DFT results

Compound; Space group; Functional; Calculated minimum direct band gap [eV]
InAlAgLiS4; I-4, No. 82; r2SCAN; 2.410